Simulation summary

TaNbC (P3m1), dilute Al solute by DFT (r2SCAN) -> solution energy of Al 1.14 eV, E_sol(Al) at the solubility limit 1.77 eV, misfit volume of Al -1.9 Å3